Calculated properties

- F6IrNO2 [Cmmm, no. 65]: rev-vdW-DF2 cell volume per atom 13.0 Å³/atom
- YSeCl [Pmmn]: rev-vdW-DF2 (remark: doubtful) m_h* (harmonic average over directions) 0.678 m0
- Ag2CaPbSSe3 [P1, no. 1]: PBEsol cell volume per atom 24.4 Å³/atom
- EuPd2Si2 [P4/nmm, no. 129]: MS-B86bl cell volume per atom 17.7 Å³/atom